Calculated properties

Task: estimate the DFT-PBEsol result for Rb2KAs (space group P63/mmc).
Answer: average volume per atom 39.6 A^3/atom

Q: What does PET-OMAD-S (machine-learned potential) give for Au5Zn2Al2 (space group C2/m)?
A: The E_f is -0.27 eV atom⁻¹.

Q: What does DFT-HSE06 give for the (100) surface of Nb3Ge2 (space group P4/mbm) (3.4 Å film)?
A: The density of states N(E) averaged over approximately E_F ± 0.2 eV is 0.648 states/eV per atom.

Task: estimate the DFT-PBEsol result for IrY2Si (space group Amm2).
Answer: average volume per atom 21.3 A^3/atom

Task: estimate the DFT-r2SCAN result for a neutral Al-on-Cu antisite in Pt3AgCu2Al2 (space group Pmmm) (32-atom cell, from the pure elements).
Answer: defect formation enthalpy ΔH_f -0.96 eV

Q: What does vdW-DF2 give for a sheet of PdLi2Br6 (space group P-31m) (2-layer stack)?
A: The cleavage energy is 0.21 J/m2.

Q: What does DFT (LDA) give for Ni2PtCoSi5 (space group P3m1)?
A: The density of states N(E) averaged over approximately E_F ± 0.2 eV is 0.386 states/eV per atom.

Task: estimate the revPBE0 result for a neutral vacancy on the Na sublattice in TaNaN2 (space group I-42d) (32-atom supercell).
Answer: net spin magnetisation per cell 1 μB

Q: What does PBEsol+U give for HNiOCl (space group R3m)?
A: The net magnetic moment μ is 0.50 μB/atom.

Q: What does DFT-r2SCAN give for Ni2CoTe2 (space group Ibam)?
A: The density of states N(E) averaged over approximately E_F ± 0.2 eV is 0.507 states/eV per atom.

Task: estimate the DFT-HSE06 result for a Ni atom occupying a Cu lattice site (next to 1 Co, 1 Cu and 6 Sn) in Sn6Cu3Au2Co (space group P3m1) (1-in-9 replacement) (remark: doubtful: it includes the strain energy of another functional's geometry).
Answer: substitutional energy -0.46 eV

Q: What does DFT-r2SCAN give for the (001) surface of Nb6Mo5Al (space group Immm) (6.8 Å film)?
A: The E_surf is 2.86 J/m2.

Q: What does SCAN give for a neutral vacancy on the In sublattice (site 2 of 5) in AlIn5As3Sb3 (space group Pm) (24-atom host supercell, chemical potentials taken from the elemental phases) (remark: doubtful: it includes the strain energy of another functional's geometry)?
A: The defect formation enthalpy ΔH_f is 2.84 eV.

Task: estimate the optB86b-vdW result for a neutral vacancy on the S sublattice (site 3 of 3) in ordered MoS1.5Te0.5 (space group P2/m) (24-atom supercell).
Answer: calculated HOMO-LUMO gap 0.000 eV

Task: estimate the DFT-HSE06 result for a Rb atom occupying a Ba lattice site (site 2 of 2) in TiBaO3 (space group C2221) (1-in-6 replacement) (remark: doubtful: it includes the strain energy of another functional's geometry).
Answer: substitutional energy 4.85 eV

Q: What does DFT-PBEsol give for a neutral Sc-on-Al antisite (next to 2 Al, 4 Fe and 6 Sc) in ScFeAl (space group Amm2) (36-atom cell, from the pure elements)?
A: The defect formation enthalpy ΔH_f is 1.33 eV.

Q: What does MS1 give for CrAgTe2 (space group R-3m)?
A: The largest atomic spin magnetic moment is 3.096 μB.

Q: What does DFT-PBEsol give for MgIr4 (space group I4/m)?
A: The single-crystal elastic constant C33 is 451.2 GPa, the single-crystal elastic constant C44 is 194.4 GPa, the ν_H is 0.259, the polycrystalline longitudinal elastic wave velocity v_l is 5.131 km/s, the transverse sound velocity v_t of the polycrystalline aggregate is 2.928 km/s and the Debye temperature from elastic constants is 399.5 K.

Task: estimate the OFR2 result for Al2PtSrSi (space group I4mm) (remark: doubtful: it includes the strain energy of another functional's geometry).
Answer: E_f -0.80 eV atom⁻¹

Q: What does PET-MAD-S 1.6+D3(BJ) (machine-learned potential) give for ZnLi2SiSeSTe2 (space group P1)?
A: The E_f is -0.85 eV atom⁻¹.

Task: estimate the DFT-HSE06 result for neutral Li at an interstitial site in InPt2Hf2Sb (space group Fdd2) (24-atom supercell).
Answer: calculated largest gap near E_F 1.147 eV and calculated HOMO-LUMO gap 0.000 eV

Q: What does MS1 give for InGaBP3 (space group Cm)?
A: The hole effective mass (harmonic mean over directions) is 0.268 m_e.

Q: What does DFT-HSE06 give for a (100) film of CsHSe (≈10-Å-thick layer, indices in the ordered crystal's lattice basis)?
A: The calculated minimum vertical band gap is 3.547 eV.

Task: estimate the DFT-PBEsol result for the (110) surface of Sc4FeZn3 (space group P4/mmm) (11.3 Å film).
Answer: density of states N(E) averaged over approximately E_F ± 0.2 eV 1.024 states/eV per atom, spin polarization P close to the Fermi level -13.38 % and largest atomic spin magnetic moment 1.258 μB

Task: estimate the DFT-r2SCAN result for KGeF3 (space group P21/m) (remark: doubtful).
Answer: hole effective mass (harmonic mean over directions) 3.316 m_e

Task: estimate the HISS result for PbN3Br (0 1 0) (space group Pnma) (film thickness 6.3 Å).
Answer: calculated minimum vertical band gap 3.435 eV

Task: estimate the r2SCAN+D3(BJ) result for ordered In0.2Ga0.6Al0.2Sb (0 1 0) (space group Cm) (film thickness 4.4 Å).
Answer: calculated minimum vertical band gap 1.524 eV

Task: estimate the DFT-HSE06 result for Hf substituting for Au (next to 10 Au and 2 Sn) in Au5Sn (space group R32) (1 in 20).
Answer: density of states N(E) averaged over approximately E_F ± 0.4 eV 0.283 states/eV per atom

Q: What does DFT-PBEsol give for BiCo3La3 (space group P63/m) (remark: doubtful)?
A: The net magnetic moment μ is 0.29 μB/atom.

Q: What does HSEsol give for CdPb2STe2 (11-20) (space group P-3m1) (film thickness 10.8 Å)?
A: The calculated minimum vertical band gap is 1.435 eV.

Q: What does DFT-r2SCAN give for an As atom occupying an Au lattice site in β-AuTi3 (space group Pm-3n) (1-in-8 replacement)?
A: The density of states N(E) averaged over approximately E_F ± 0.4 eV is 0.951 states/eV per atom.

Q: What does DFT-HSE06 give for a Bi atom occupying a Si lattice site (site 1 of 2) in two-layer pseudowollastonite (CaSiO3) (1-in-6 replacement) (remark: doubtful)?
A: The calculated largest gap near E_F is 2.432 eV.